Computed values

According to HSE06 on r2SCAN geometries, an O atom (bonded to 1 In and 2 Ga; to 1 In, 2 Ga and 1 Zn without the defect; 3.80 Å from the defect) at an O vacancy (charge +2; the missing O was bonded to 2 In and 2 Zn; nearest metals Zn at 1.6 Å, Zn at 1.9 Å, In at 2.5 Å, In at 2.6 Å and Ga at 3.0 Å) in a-InGaZnO4 (cooling rate 270 K/ps) (remark: such values missed their lab check; a learned potential made the glass; includes a lasting rearrangement of the glass) has a ¹⁷O quadrupole coupling constant (C_Q) of 4.27 MHz.